DFT results

HSE06 gives InGa2Al3Sb6 (P3m1) a lowest ω$_{opt}$(Γ) (< 0 if imaginary) of 30.28 cm^-1.

PET-OMAD-S (machine-learned potential) predicts that tetragonal MgAs$_{2}$ (I4$_{1}$22) has an average volume per atom of 23.7 Å^3/atom.

PET-OMat-S (machine-learned potential) gives cubic YLi$_{4}$Ag (F$\bar{4}$3m) a lowest ω$_{opt}$(Γ) (< 0 if imaginary) of 77.89 cm^-1.

MACE-MPA-0 (machine-learned potential) predicts that rhombohedral HgZn$_{2}$S$_{3}$ (R3m) has an average volume per atom of 22.4 Å^3/atom.

PET-MAD-S 1.6 (machine-learned potential) predicts that trigonal ordered In$_{0.5}$Al$_{2.5}$N$_{2}$P (P3m1) has a lowest ω$_{opt}$(Γ) (< 0 if imaginary) of 19.11 cm^-1.

HSE06 predicts that B20 MnSi (remark: doubtful) has a lowest ω$_{opt}$(Γ) (< 0 if imaginary) of 153.8 cm^-1.

r2SCAN+SOC predicts that tetragonal TaRuRhAl (I$\bar{4}$m2) has an enthalpy of formation of -0.78 eV/atom.

optB88-vdW gives trigonal Sn$_{2}$Te$_{3}$ (P$\bar{3}$m1) a density of states within about 0.2 eV of the Fermi energy of 0.469 states/eV per atom.

PBEsol+SOC predicts that trigonal Hf$_{2}$VS$_{2}$Se$_{4}$ (P3m1) has a density of states within about 0.2 eV of the Fermi energy of 0.329 states/eV per atom, a largest local magnetic moment (spin contribution) of 1.256 μ_B and a highest atom-resolved orbital moment m$_{L}$ in absolute value of 0.023 μ_B.

r2SCAN+D3(BJ) gives monoclinic ordered Hf$_{0.5}$Zr$_{0.5}$STe (Cm) an average volume per atom of 27.1 Å^3/atom.

LDA gives orthorhombic Cs$_{2}$P$_{2}$SO$_{5}$ (Imm2) (-2% equibiaxial strain in (001)) a calculated smallest direct gap of 3.915 eV.

r²SCAN predicts that Na2CrSnI6 (R3) has a density of states within about 0.2 eV of the Fermi energy of 0.377 states/eV per atom, a spin polarization near the Fermi level of 100 % and a largest local magnetic moment (spin contribution) of 3.922 μ_B.

vdW-DF-cx gives tetragonal HfPdCuSn$_{2}$ (I$\bar{4}$m2) (remark: doubtful: the cell is unstable against strain in DFT) a stiffness matrix element C11 of 111.1 GPa, a stiffness matrix element C12 of 131.2 GPa, a stiffness matrix element C13 of 107.3 GPa, a stiffness matrix element C33 of 144.0 GPa and a stiffness matrix element C44 of 30.38 GPa.

PBEsol gives rhombohedral ordered W$_{0.5}$Mo$_{0.5}$O$_{3}$ (R3m) (under 6 GPa pressure) an average volume per atom of 13.5 Å^3/atom.

r²SCAN gives monoclinic MgCdVO$_{4}$ (Cm) an ω$_{max}$(Γ) of the simulation cell of 736.0 cm^-1 and a largest local magnetic moment (spin contribution) of 0.850 μ_B.

r2SCAN+D3(BJ)-ATM predicts that baddeleyite-type TaNO (-2% equibiaxial strain in (001)) has a one-third of the trace of the high-frequency dielectric tensor of 7.960 and a static refractive index n(0) averaged over directions of 2.821.